HSE06 ΔSCF on r2SCAN geometries predicts that the magnesium–sulfur complex (Mg_Ga–S_O) in beta-Ga2O3 in C2/m, #12 (charge +1, on the Ga site with 6 O at 1.94 to 2.07 Å and the O site with 3 Ga at 1.84 to 1.94 Å, atom: S with 1 O at 1.70 Å, 2 Ga at 2.24 to 2.38 Å and 1 Mg at 2.68 Å, part of the defect) (remark: such values missed their lab check, which had only other elements) has a core-level S 2p binding-energy shift (relative to S on O's site at charge 0) of 2.72 eV.
r2SCAN ΔSCF predicts that Al on C's site next to S on C's site in C in Fd-3m (charge -1, atom: S with 3 C at 1.72 to 1.75 Å and 1 Al at 1.99 Å, part of the defect) (remark: such values missed their lab check, which had only other elements; one k-point can split like atoms by about 0.3 eV) has a core-level S 2p binding-energy shift (relative to S on C's site at charge +2) of -7.44 eV, an initial-state part of the S 2p shift (relative to S on C's site at charge +2) of -7.44 eV and a final-state (screening) part of the S 2p shift (relative to S on C's site at charge +2) of 0.00 eV.